Calculated properties

Compound	Case	Method	Remark	Result
amorphous Si2N2O with 1.7 NH2, 3.4 OH and 3.4 NH per nm²	reaction N-H* + SnCl4 → N-SnCl3* + HCl, 1.18 nm² cell	HSE06-D3(BJ)//r²SCAN+rVV10	not checked against measurements; its edge-sharing tetrahedra may be unusually reactive; one patch of a glass that a learned potential made; the slab has a lower form	reaction energy between isolated reactants and isolated products -0.03 eV
bare niobium (110) facet	etch step HCl(g) → Cl (on 3 Nb) + H (on 3 Nb) (HCl breaking its H-Cl bond), A = 1.23 nm² per surface cell	r²SCAN+rVV10	not checked against measurements	reaction energy relative to the separated reactants -3.80 eV
SiHCl<sub>3</sub>* → SiCl<sub>3</sub>* + H* on the Si-terminated tetragonal MoSi<sub>2</sub>(112) surface	-	optB88-vdW//rev-vdW-DF2	not checked against measurements	surface reaction energy ΔE, each adsorbate in its own cell -1.21 eV
otherwise clean Si(001)-(2×1) with one subsurface C atom directly below the reaction site	reaction SiH3* → SiH2* + H* (decomposition of an adsorbed fragment; the group's H moves to a surface Si atom that is three or more bonds from its site, and its Si atom bonds to a surface Si atom that is two bonds from its site) at the two atoms of one dimer (Si-SiH3 and Si-H), lateral cell area of 2.36 nm²	RPBE//r²SCAN+rVV10	not checked against measurements	ΔE<sub>rxn</sub>, product at the best site found -1.21 eV
the reaction CH3NH2* → CH3* + NH2* on W(110)	-	RPBE//rev-vdW-DF2	not checked against measurements	surface reaction energy ΔE, each adsorbate in its own cell -0.97 eV
reaction Ti(CH3)(Cp)* → Ti(CH3)* + (Cp)* on Si-terminated C49-TiSi2(021) (axes a < c < b)	-	r²SCAN+rVV10//rev-vdW-DF2	this method puts whole depositions too far uphill	surface reaction energy ΔE, each adsorbate in its own cell 1.12 eV
amorphous TiO2 with 4.1 OH per nm²	reaction [C2H5O]* + HfCl4 → Cl* + [C2H5O]HfCl3 at a full inhibitor layer of ethanol (bound by EtOH + OH* → C2H5O* + H2O; 4.1 per nm²), less one molecule per cell,, 1.46 nm² cell	ωB97M-V//r²SCAN+rVV10	not checked against measurements; one patch of a glass that a learned potential made	reaction energy between isolated reactants and isolated products -0.09 eV
clean (111) surface of copper	reaction [C6H6N]* + Hf(MeCp)2Me(OMe) → Me* + [C6H6N]Hf(MeCp)2(OMe) (Hf(MeCp)2Me(OMe) = methoxo(methyl)bis(methylcyclopentadienyl)hafnium) at a full inhibitor layer of aniline (bound by aniline → C6H6N* + ½ H2; 5.4 per nm²), less one molecule per cell,, slab cell with a surface area of 1.48 nm²	optB88-vdW//r²SCAN+rVV10	not checked against measurements; a surface atom is drawn up, over an unknown barrier	adsorbed-product state energy with respect to the isolated reactants 0.38 eV